Calculated properties

HSE06 hybrid DFT run on trigonal ordered In0.5Al0.5Sb (P3m1, No. 156), -1.5% biaxial strain in the (0001) plane finished: calculated band gap = 1.1 eV
HSE06 hybrid DFT run on cubic K2VMnF6 (Fm-3m, No. 225) finished: calculated band gap = 3.2 eV
HSE06+D3 run on hexagonal YFCl2 (P63/mmc, No. 194) finished: calculated band gap = 5.9 eV
LDA (VWN) run on InB3N4 (P-43m), +2% biaxial strain in the (111) plane finished: calculated band gap = 3.2 eV